a-InGaZnO (In:Ga:Zn = 3:1:1), In atom (bonded to 5 O; 3.17 Å from the defect) at an O vacancy holding one H (charge -1; as H on metal; the missing O was bonded to 2 In, 1 Ga and 1 Zn; nearest metals Zn at 2.0 Å, Ga at 2.1 Å, In at 2.3 Å, In at 2.5 Å and In at 3.2 Å) by DFT (r2SCAN) (remark: such values missed their lab check, which had only other elements; a learned potential made the glass; it may ionize in a larger cell; metals trap two of the electrons, and in HSE06 such forms are almost never as stable as charge +1) => ¹¹⁵In C_Q 268 MHz, η (EFG) 0.58
amorphous-phase In2O3, In atom (bonded to 5 O; to 4 O without the defect; 2.54 Å from the defect) at interstitial H (charge -1; as a hydroxyl; nearest metals In at 2.5 Å, In at 2.6 Å, In at 2.8 Å, In at 2.9 Å and In at 3.0 Å) by LAK on r2SCAN geometries (remark: such values missed their lab check, which had only other elements; a learned potential made the glass; it may ionize in a larger cell; metals trap two of the electrons, and in HSE06 such forms are almost never as stable as charge +1; includes a lasting rearrangement of the glass) => ¹¹⁵In C_Q -251 MHz
amorphous In-Ga-Zn oxide (In:Ga:Zn = 10:1:1), In atom (bonded to 6 O; 3.71 Å from the defect) at an O vacancy holding two H (charge 0; as two H on metals; the missing O was bonded to 2 In and 1 Ga; nearest metals In at 1.8 Å, In at 2.1 Å, Ga at 2.9 Å, In at 3.2 Å and In at 3.5 Å) by LAK on r2SCAN geometries (remark: such values missed their lab check, which had only other elements; a learned potential made the glass) => ¹¹⁵In C_Q -250 MHz
amorphous In-Zn oxide (In:Zn = 1:1), In atom (bonded to 5 O; 3.39 Å from the defect) at an O vacancy with one H 3.6 Å away (charge -1; as H on metal; the missing O was bonded to 1 In and 3 Zn; the metals nearest to the vacant site are In at 2.0 Å, Zn at 2.1 Å, In at 2.4 Å, In at 2.6 Å and Zn at 3.1 Å) by HSE06 on r2SCAN geometries (remark: such values missed their lab check, which had only other elements; a learned potential made the glass; it may ionize in a larger cell; metals trap two of the electrons, and in HSE06 such forms are almost never as stable as charge +1) => ¹¹⁵In C_Q 255 MHz
amorphous In-Ga oxide (In:Ga = 3:1), In atom (bonded to 5 O; 3.89 Å from the defect) at an O vacancy (charge +2; the missing O was bonded to 2 In and 1 Ga; nearest metals Ga at 2.3 Å, In at 2.5 Å, In at 2.5 Å, Ga at 2.6 Å and In at 2.9 Å) by DFT (r2SCAN) (remark: such values missed their lab check, which had only other elements; a learned potential made the glass) => ¹¹⁵In C_Q -61 MHz, η (EFG) 0.81
amorphous In-Ga-Zn oxide (In:Ga:Zn = 2:3:1), In atom (bonded to 6 O; 2.85 Å from the defect) at an O vacancy holding two H (charge +2; as one H on metal and a hydroxyl; the missing O was bonded to 1 In and 2 Ga; nearest metals Ga at 1.9 Å, In at 2.1 Å, Ga at 2.5 Å, In at 3.1 Å and Ga at 3.5 Å) by LAK on r2SCAN geometries (remark: such values missed their lab check, which had only other elements; a learned potential made the glass) => ¹¹⁵In C_Q -253 MHz
a-InGaZnO (In:Ga:Zn = 5:1:6), In atom (bonded to 5 O and 1 H; to 5 O without the defect; 2.03 Å from the defect) at interstitial H (charge -1; as H on metal; nearest metals Zn at 1.6 Å, In at 2.0 Å, Zn at 2.4 Å, Zn at 2.6 Å and Zn at 3.2 Å) by LAK on r2SCAN geometries (remark: such values missed their lab check, which had only other elements; a learned potential made the glass; usually not the lowest form at this charge; includes a lasting rearrangement of the glass) => ¹¹⁵In C_Q 250 MHz
a-InGaZnO (In:Ga:Zn = 2:1:2), In atom (bonded to 4 O; 3.92 Å from the defect) at interstitial H (charge -1; as H on metal; nearest metals Zn at 1.7 Å, Ga at 2.0 Å, Zn at 2.0 Å, Ga at 3.1 Å and Zn at 3.2 Å) by HSE06 on r2SCAN geometries (remark: such values missed their lab check, which had only other elements; a learned potential made the glass; usually not the lowest form at this charge) => ¹¹⁵In C_Q 295 MHz
amorphous In-Zn oxide (In:Zn = 2:1), In atom (bonded to 5 O at 2.08 to 2.19 Å), defect-free, quenched sample 5 by HSE06 on r2SCAN geometries (remark: such values missed their lab check, which had only other elements; a learned potential made the glass; the sign means little, as η is near 1) => ¹¹⁵In C_Q -162 MHz
a-InGaZnO (In:Ga:Zn = 1:3:2), In atom (bonded to 5 O; 3.84 Å from the defect) at an O vacancy (charge +2; the missing O was bonded to 2 Ga; nearest metals Ga at 1.6 Å, Ga at 2.7 Å, Zn at 2.8 Å, Ga at 3.1 Å and In at 3.5 Å) by DFT (r2SCAN) (remark: such values missed their lab check, which had only other elements; a learned potential made the glass; includes a lasting rearrangement of the glass) => ¹¹⁵In C_Q -199 MHz, η (EFG) 0.88
a-InGaZnO (In:Ga:Zn = 2:1:3), In atom (bonded to 6 O at 2.12 to 2.32 Å), non-defective cell, melt-quench realization 7 by DFT (r2SCAN) (remark: such values missed their lab check, which had only other elements; a learned potential made the glass) => ¹¹⁵In C_Q 82 MHz, η (EFG) 0.50
amorphous oxide of In and Zn in the atomic ratio 5:1, In atom (bonded to 6 O; 3.66 Å from the defect) at interstitial H (charge +1; as a hydroxyl; nearest metals Zn at 2.4 Å, In at 2.6 Å, In at 2.7 Å, In at 3.0 Å and In at 3.1 Å) by LAK on r2SCAN geometries (remark: such values missed their lab check, which had only other elements; a learned potential made the glass) => ¹¹⁵In C_Q -293 MHz
amorphous In-Ga-Zn oxide (In:Ga:Zn = 3:2:1), In atom (with a share of the trapped electrons; neighbours O at 2.17, 2.19, 2.26, 2.29 and 2.35 Å; nearest metal In at 2.95 Å; 2.68 Å from the defect) at interstitial H (charge -1; as a hydroxyl; nearest metals Ga at 2.4 Å, Ga at 2.5 Å, Zn at 2.5 Å, In at 2.7 Å and In at 2.7 Å) by DFT (r2SCAN) (remark: such values missed their lab check, which had only other elements; a learned potential made the glass; it may ionize in a larger cell; metals trap two of the electrons, and in HSE06 such forms are almost never as stable as charge +1) => ¹¹⁵In C_Q 142 MHz, η (EFG) 0.16
amorphous oxide of In and Ga in the atomic ratio 1:1, In atom (bonded to 5 O; 2.93 Å from the defect) at an O vacancy (charge +2; the missing O was bonded to 3 In; nearest metals In at 2.7 Å, In at 2.7 Å, Ga at 2.8 Å, In at 2.9 Å and In at 3.2 Å) by HSE06 on r2SCAN geometries (remark: such values missed their lab check, which had only other elements; a learned potential made the glass) => ¹¹⁵In C_Q 273 MHz
amorphous oxide of In and Ga in the atomic ratio 1:2, In atom (bonded to 6 O; 2.84 Å from the defect) at an O vacancy (charge +2; the missing O was bonded to 1 In and 3 Ga; nearest metals Ga at 1.8 Å, Ga at 2.3 Å, In at 2.8 Å, Ga at 3.2 Å and Ga at 3.5 Å) by LAK on r2SCAN geometries (remark: such values missed their lab check, which had only other elements; a learned potential made the glass) => ¹¹⁵In C_Q 313 MHz
amorphous In-Ga oxide (In:Ga = 2:1), In atom (bonded to 6 O; 2.93 Å from the defect) at interstitial H (charge -1; as a hydroxyl; nearest metals Ga at 2.5 Å, In at 2.5 Å, In at 2.9 Å, In at 2.9 Å and Ga at 2.9 Å) by HSE06 on r2SCAN geometries (remark: such values missed their lab check, which had only other elements; a learned potential made the glass; metals trap two of the electrons, and in HSE06 such forms are almost never as stable as charge +1; includes a lasting rearrangement of the glass) => ¹¹⁵In C_Q 276 MHz